Within r2SCAN+rVV10, the reaction GeH3SiH3(g) → GeH2SiH3* + H* (dissociative adsorption) at the two atoms of one dimer (bare Si and bare Si) on adsorbate-free Si(001)-(2 × 1) (2.36 nm² cell) (remark: its k-points omit Γ, so the gap may be too wide) is found to have an E_HOMO (slab, vs. vacuum, before reaction) of -5.35 eV and a lowest unoccupied energy level of the starting slab with respect to vacuum of -4.77 eV.